Q: What does HSE06 on r2SCAN geometries give for an O atom (bonded to 4 Zn; 3.90 Å from the defect) at interstitial H (charge -1; as H on metal; nearest metals In at 1.9 Å, Zn at 2.0 Å, In at 2.2 Å, In at 3.2 Å and In at 3.2 Å) in amorphous ternary oxide containing indium and zinc in a mole ratio of 1 to 2 (remark: such values missed their lab check; a learned potential made the glass; usually not the lowest form at this charge)?
A: The quadrupole coupling C_Q of ¹⁷O is -4.04 MHz.

Q: What does HSE06 on r2SCAN geometries give for an O atom (bonded to 1 Ga and 3 Zn at 1.85 to 2.08 Å) in non-crystalline In–Ga–Zn oxide with [In]:[Ga]:[Zn] = 1:3:6 (defect-free, quenched sample 6) (remark: such values missed their lab check; a learned potential made the glass)?
A: The quadrupole coupling C_Q of ¹⁷O is -4.16 MHz.

Q: What does r²SCAN give for an O atom (neighbours In at 2.04 Å (which has 5 O), In at 2.07 Å (5 O), In at 2.13 Å (5 O); 3.8 Å from the defect) at an O vacancy with one H 2.2 Å away (charge -1; as H on metal; the missing O was bonded to 1 In, 1 Ga and 2 Zn; the metals nearest to the vacant site are Zn at 1.4 Å, Ga at 1.5 Å, Zn at 2.0 Å, In at 2.4 Å and Zn at 3.4 Å) in non-crystalline In–Ga–Zn oxide with [In]:[Ga]:[Zn] = 4:2:3 (remark: such values missed their lab check; a learned potential made the glass; it may ionize in a larger cell; metals trap two of the electrons, and in HSE06 such forms are almost never as stable as charge +1)?
A: The quadrupole coupling C_Q of ¹⁷O is 3.83 MHz and the field-gradient asymmetry η is 0.73.

Task: estimate the HSE06 on r2SCAN geometries result for an O atom (bonded to 3 Ga; 2.53 Å from the defect) at interstitial H (charge -1; as a hydroxyl; nearest metals Ga at 2.3 Å, Ga at 2.4 Å, Ga at 2.6 Å, Ga at 2.7 Å and Zn at 3.1 Å) in amorphous ternary oxide containing gallium and zinc in a mole ratio of 5 to 1 (remark: such values missed their lab check; a learned potential made the glass; metals trap two of the electrons).
Answer: quadrupole coupling C_Q of ¹⁷O 5.79 MHz

Q: What does LAK on r2SCAN geometries give for an O atom (bonded to 2 Ga; 3.26 Å from the defect) at an O vacancy (charge +2; the missing O was bonded to 2 In and 1 Ga; nearest metals In at 2.2 Å, Ga at 2.8 Å, In at 3.0 Å, Zn at 3.2 Å and Ga at 3.3 Å) in non-crystalline In–Ga–Zn oxide with [In]:[Ga]:[Zn] = 1:3:2 (remark: such values missed their lab check; a learned potential made the glass)?
A: The quadrupole coupling C_Q of ¹⁷O is -4.89 MHz.

Task: estimate the HSE06 on r2SCAN geometries result for an O atom (bonded to 1 Ga and 3 Zn; 2.97 Å from the defect) at interstitial H (charge -1; as H on metal; nearest metals Zn at 1.6 Å, Zn at 1.8 Å, Ga at 2.8 Å, Zn at 2.9 Å and Zn at 2.9 Å) in amorphous ternary oxide containing gallium and zinc in a mole ratio of 1 to 1 (remark: such values missed their lab check; a learned potential made the glass; usually not the lowest form at this charge).
Answer: quadrupole coupling C_Q of ¹⁷O -3.05 MHz

Q: What does r²SCAN give for an O atom (bonded to 1 In and 2 Ga at 1.82 to 2.10 Å) in amorphous In-Ga-Zn oxide (In:Ga:Zn = 1:4:1) (defect-free, quenched sample 7) (remark: such values missed their lab check; a learned potential made the glass)?
A: The quadrupole coupling C_Q of ¹⁷O is 4.75 MHz and the field-gradient asymmetry η is 0.65.

Q: What does HSE06 on r2SCAN geometries give for an O atom (bonded to 1 Ga and 3 Zn at 1.95 to 2.02 Å) in amorphous ternary oxide containing gallium and zinc in a mole ratio of 1 to 5 (defect-free, quenched sample 3) (remark: such values missed their lab check; a learned potential made the glass)?
A: The quadrupole coupling C_Q of ¹⁷O is -1.42 MHz.

Q: What does r²SCAN give for an O atom (bonded to 1 In and 2 Ga at 1.82 to 2.14 Å) (the lower in coupling of 2 such) in amorphous In-Ga oxide (In:Ga = 1:5) (defect-free, quenched sample 6) (remark: such values missed their lab check; a learned potential made the glass)?
A: The quadrupole coupling C_Q of ¹⁷O is 5.26 MHz and the field-gradient asymmetry η is 0.25.

Task: estimate the HSE06 on r2SCAN geometries result for an O atom (bonded to 3 In; to 4 In without the defect; 2.90 Å from the defect) at an O vacancy (charge +2; the missing O was bonded to 2 In and 1 Zn; nearest metals Zn at 2.1 Å, In at 2.5 Å, In at 2.5 Å, Zn at 2.6 Å and In at 3.4 Å) in amorphous In-Zn oxide (In:Zn = 5:1) (remark: such values missed their lab check; a learned potential made the glass).
Answer: quadrupole coupling C_Q of ¹⁷O 3.87 MHz

Q: What does r²SCAN give for an O atom (bonded to 2 In and 1 Ga at 1.85 to 2.17 Å) in non-crystalline In–Ga–Zn oxide with [In]:[Ga]:[Zn] = 5:1:6 (defect-free, quenched sample 6) (remark: such values missed their lab check; a learned potential made the glass)?
A: The quadrupole coupling C_Q of ¹⁷O is 3.28 MHz and the field-gradient asymmetry η is 0.05.

Q: What does r²SCAN give for an O atom (bonded to 1 Ga and 2 Zn; 2.76 Å from the defect) at two interstitial H from a split H2 (charge 0; as one H on metal and a hydroxyl; the metals nearest to either H are Zn at 1.7 Å, Zn at 1.7 Å, Zn at 2.3 Å, Ga at 2.4 Å and Ga at 2.6 Å) in low-density amorphous InGaZnO4 (5.53 g/cm³) (remark: such values missed their lab check; a learned potential made the glass)?
A: The quadrupole coupling C_Q of ¹⁷O is 4.75 MHz and the field-gradient asymmetry η is 0.10.

Task: estimate the LAK on r2SCAN geometries result for an O atom (bonded to 3 In and 1 Zn; 2.82 Å from the defect) at an O vacancy (charge 0; the missing O was bonded to 3 In and 1 Zn; nearest metals In at 1.7 Å, Zn at 1.8 Å, In at 2.1 Å, In at 2.6 Å and Zn at 3.5 Å) in non-crystalline In–Ga–Zn oxide with [In]:[Ga]:[Zn] = 2:1:2 (remark: such values missed their lab check; a learned potential made the glass).
Answer: quadrupole coupling C_Q of ¹⁷O -2.57 MHz

Q: What does r²SCAN give for an O atom (bonded to 3 In; 2.44 Å from the defect) at an O vacancy holding one H (charge -1; as H on metal; the missing O was bonded to 2 In and 2 Zn; nearest metals Zn at 1.8 Å, In at 1.8 Å, Zn at 2.3 Å, In at 2.3 Å and Zn at 3.3 Å) in amorphous ternary oxide containing indium and zinc in a mole ratio of 2 to 1 (remark: such values missed their lab check; a learned potential made the glass; the structure isn't a minimum in HSE06; it may ionize in a larger cell; metals trap two of the electrons, and in HSE06 such forms are almost never as stable as charge +1)?
A: The quadrupole coupling C_Q of ¹⁷O is 4.04 MHz and the field-gradient asymmetry η is 0.44.

Task: estimate the r²SCAN result for an O atom (bonded to 1 In and 2 Ga; 2.54 Å from the defect) at an O vacancy holding one H (charge +1; as H on metal; the missing O was bonded to 1 In and 2 Ga; nearest metals Ga at 1.8 Å, Ga at 1.9 Å, In at 2.1 Å, Ga at 3.0 Å and Ga at 3.3 Å) in amorphous ternary oxide containing indium and gallium in a mole ratio of 1 to 2 (remark: such values missed their lab check; a learned potential made the glass).
Answer: quadrupole coupling C_Q of ¹⁷O 4.62 MHz and field-gradient asymmetry η 0.66

Task: estimate the HSE06 on r2SCAN geometries result for an O atom (bonded to 2 In and 2 Zn at 1.93 to 2.22 Å) in non-crystalline In–Ga–Zn oxide with [In]:[Ga]:[Zn] = 2:1:3 (defect-free, quenched sample 3) (remark: such values missed their lab check; a learned potential made the glass).
Answer: quadrupole coupling C_Q of ¹⁷O 2.00 MHz

Q: What does LAK on r2SCAN geometries give for an O atom (bonded to 2 Ga and 1 Zn; 2.53 Å from the defect) at interstitial H (charge +1; as a hydroxyl; nearest metals Ga at 2.3 Å, Ga at 2.4 Å, Ga at 2.6 Å, Zn at 2.6 Å and Zn at 3.0 Å) in amorphous ternary oxide containing gallium and zinc in a mole ratio of 2 to 1 (remark: such values missed their lab check; a learned potential made the glass)?
A: The quadrupole coupling C_Q of ¹⁷O is 3.98 MHz.

Task: estimate the r²SCAN result for an O atom (bonded to 1 In and 2 Ga; 3.43 Å from the defect) at an O vacancy with one H 4.3 Å away (charge -1; as H on metal; the missing O was bonded to 1 In and 2 Ga; the metals nearest to the vacant site are Ga at 1.6 Å, Ga at 1.7 Å, In at 1.8 Å, Ga at 2.7 Å and Ga at 4.2 Å) in amorphous In-Ga oxide (In:Ga = 1:1) (remark: such values missed their lab check; a learned potential made the glass; metals trap two of the electrons, and in HSE06 such forms are almost never as stable as charge +1).
Answer: quadrupole coupling C_Q of ¹⁷O 3.85 MHz and field-gradient asymmetry η 0.76

Q: What does LAK on r2SCAN geometries give for an O atom (bonded to 2 In and 1 Ga; 2.30 Å from the defect) at interstitial H (charge +1; as a hydroxyl; nearest metals Ga at 2.3 Å, Ga at 2.6 Å, In at 2.7 Å, Zn at 3.2 Å and In at 3.2 Å) in non-crystalline In–Ga–Zn oxide with [In]:[Ga]:[Zn] = 4:1:1 (remark: such values missed their lab check; a learned potential made the glass)?
A: The quadrupole coupling C_Q of ¹⁷O is 4.78 MHz.

Q: What does HSE06 on r2SCAN geometries give for an O atom (bonded to 1 Ga and 2 Zn; to 1 Ga and 3 Zn without the defect; 3.24 Å from the defect) at interstitial H (charge -1; as a hydroxyl; nearest metals Ga at 2.5 Å, Zn at 2.6 Å, Zn at 2.7 Å, Zn at 2.8 Å and Ga at 2.8 Å) in amorphous ternary oxide containing gallium and zinc in a mole ratio of 1 to 2 (remark: such values missed their lab check; a learned potential made the glass; metals trap two of the electrons, and in HSE06 such forms are almost never as stable as charge +1; the sign means little, as η is near 1)?
A: The quadrupole coupling C_Q of ¹⁷O is -5.13 MHz.

Task: estimate the LAK on r2SCAN geometries result for an O atom (bonded to 1 In and 2 Ga; 2.70 Å from the defect) at an O vacancy holding two H (charge +2; as one H on metal and a hydroxyl; the missing O was bonded to 1 In and 2 Ga; nearest metals Ga at 1.9 Å, In at 1.9 Å, Ga at 3.1 Å, Ga at 3.2 Å and Ga at 3.6 Å) in non-crystalline In–Ga–Zn oxide with [In]:[Ga]:[Zn] = 2:3:1 (remark: such values missed their lab check; a learned potential made the glass; includes a lasting rearrangement of the glass).
Answer: quadrupole coupling C_Q of ¹⁷O 5.34 MHz

Task: estimate the r²SCAN result for an O atom (bonded to 1 In, 1 Ga and 1 Zn; 2.76 Å from the defect) at an O vacancy holding one H (charge -1; as H on metal; the missing O was bonded to 1 In, 1 Ga and 1 Zn; nearest metals Zn at 1.5 Å, Ga at 1.8 Å, In at 2.0 Å, Ga at 2.7 Å and Zn at 3.5 Å) in non-crystalline In–Ga–Zn oxide with [In]:[Ga]:[Zn] = 2:1:1 (remark: such values missed their lab check; a learned potential made the glass; the structure isn't a minimum in HSE06; it may ionize in a larger cell; metals trap two of the electrons, and in HSE06 such forms are almost never as stable as charge +1).
Answer: quadrupole coupling C_Q of ¹⁷O 3.91 MHz and field-gradient asymmetry η 0.52

Q: What does r²SCAN give for an O atom (neighbours Ga at 2.00 Å (which has 4 O), Ga at 2.07 Å (5 O), Zn at 2.14 Å (4 O), In at 2.16 Å (5 O); 2.42 Å from the defect) at an O vacancy holding one H (charge +1; as H on metal; the missing O was bonded to 3 In and 1 Ga; nearest metals Ga at 1.9 Å, In at 2.2 Å, In at 2.3 Å, In at 2.7 Å and Zn at 3.0 Å) in amorphous In-Ga-Zn oxide (In:Ga:Zn = 3:1:2) (remark: such values missed their lab check; a learned potential made the glass)?
A: The quadrupole coupling C_Q of ¹⁷O is 3.80 MHz and the field-gradient asymmetry η is 0.76.

Task: estimate the r²SCAN result for an O atom (bonded to 2 In and 2 Zn; 3.97 Å from the defect) at interstitial H (charge +1; as a hydroxyl; nearest metals Zn at 2.6 Å, In at 2.6 Å, In at 2.7 Å, In at 2.7 Å and In at 2.8 Å) in non-crystalline In–Ga–Zn oxide with [In]:[Ga]:[Zn] = 5:1:3 (remark: such values missed their lab check; a learned potential made the glass).
Answer: quadrupole coupling C_Q of ¹⁷O 2.56 MHz and field-gradient asymmetry η 0.76

Task: estimate the r²SCAN result for an O atom (bonded to 1 In and 2 Ga at 1.84 to 2.15 Å) in amorphous ternary oxide containing indium and gallium in a mole ratio of 3 to 1 (defect-free, quenched sample 5) (remark: such values missed their lab check; a learned potential made the glass).
Answer: quadrupole coupling C_Q of ¹⁷O 4.89 MHz and field-gradient asymmetry η 0.77

Q: What does HSE06 on r2SCAN geometries give for an O atom (neighbours Zn at 1.97 Å (which has 4 O), Zn at 2.11 Å (4 O), In at 2.18 Å (5 O), In at 2.26 Å (6 O); 2.54 Å from the defect) at interstitial H (charge -1; as H on metal; nearest metals Zn at 1.6 Å, In at 1.9 Å, Zn at 2.4 Å, Zn at 3.1 Å and Zn at 3.4 Å) in amorphous ternary oxide containing indium and zinc in a mole ratio of 1 to 3 (remark: such values missed their lab check; a learned potential made the glass; usually not the lowest form at this charge; the sign means little, as η is near 1)?
A: The quadrupole coupling C_Q of ¹⁷O is -2.04 MHz and the field-gradient asymmetry η is 0.85.

Task: estimate the r²SCAN result for an O atom (bonded to 1 In and 3 Zn; 3.20 Å from the defect) at interstitial H (charge -1; as a hydroxyl; nearest metals Zn at 2.4 Å, Zn at 2.4 Å, Zn at 2.4 Å, Zn at 2.6 Å and Zn at 2.7 Å) in amorphous ternary oxide containing indium and zinc in a mole ratio of 1 to 5 (remark: such values missed their lab check; a learned potential made the glass; metals trap two of the electrons, and in HSE06 such forms are almost never as stable as charge +1; includes a lasting rearrangement of the glass).
Answer: quadrupole coupling C_Q of ¹⁷O 1.78 MHz and field-gradient asymmetry η 0.53

Task: estimate the r²SCAN result for an O atom (of a hydroxyl; neighbours In at 2.22 Å (which has 5 O), In at 2.30 Å (6 O), In at 2.38 Å (6 O); H at 0.980 Å; 0.98 Å from the defect) at interstitial H (charge +1; as a hydroxyl; nearest metals In at 2.4 Å, In at 2.6 Å, In at 2.7 Å, In at 2.9 Å and In at 3.0 Å) in amorphous-phase In2O3 (remark: such values missed their lab check; a learned potential made the glass).
Answer: quadrupole coupling C_Q of ¹⁷O -4.73 MHz and field-gradient asymmetry η 0.17

Task: estimate the LAK on r2SCAN geometries result for an O atom (bonded to 3 In and 1 Zn; 3.32 Å from the defect) at interstitial H (charge +1; as a hydroxyl; nearest metals In at 2.6 Å, In at 2.7 Å, In at 2.7 Å, In at 2.8 Å and In at 2.9 Å) in amorphous ternary oxide containing indium and zinc in a mole ratio of 1 to 1 (remark: such values missed their lab check; a learned potential made the glass).
Answer: quadrupole coupling C_Q of ¹⁷O -1.87 MHz

Task: estimate the LAK on r2SCAN geometries result for an O atom (bonded to 1 In, 1 Ga and 2 Zn; 3.23 Å from the defect) at an O vacancy holding one H (charge -1; as H on metal; the missing O was bonded to 1 In and 2 Zn; nearest metals Zn at 1.7 Å, Zn at 1.9 Å, In at 2.3 Å, Ga at 3.3 Å and Ga at 3.7 Å) in non-crystalline In–Ga–Zn oxide with [In]:[Ga]:[Zn] = 1:2:1 (remark: such values missed their lab check; a learned potential made the glass; metals trap two of the electrons, and in HSE06 such forms are almost never as stable as charge +1).
Answer: quadrupole coupling C_Q of ¹⁷O -0.71 MHz

Task: estimate the r²SCAN result for an O atom (bonded to 1 Ga and 2 Zn; to 1 Ga and 3 Zn without the defect; 2.65 Å from the defect) at an O vacancy with one H 3.8 Å away (charge -1; as H on metal; the missing O was bonded to 1 In, 1 Ga and 2 Zn; the metals nearest to the vacant site are Zn at 1.6 Å, In at 1.6 Å, Zn at 2.1 Å, Zn at 2.4 Å and Ga at 2.9 Å) in non-crystalline In–Ga–Zn oxide with [In]:[Ga]:[Zn] = 1:1:4 (remark: such values missed their lab check; a learned potential made the glass; it may ionize in a larger cell; metals trap two of the electrons, and in HSE06 such forms are almost never as stable as charge +1).
Answer: quadrupole coupling C_Q of ¹⁷O -2.75 MHz and field-gradient asymmetry η 0.57

Task: estimate the LAK on r2SCAN geometries result for an O atom (bonded to 3 In; 2.66 Å from the defect) at an O vacancy (charge 0; the missing O was bonded to 3 In and 1 Zn; nearest metals In at 2.1 Å, In at 2.1 Å, Zn at 2.6 Å, In at 2.9 Å and Zn at 3.7 Å) in non-crystalline In–Ga–Zn oxide with [In]:[Ga]:[Zn] = 10:1:1 (remark: such values missed their lab check; a learned potential made the glass).
Answer: quadrupole coupling C_Q of ¹⁷O 4.30 MHz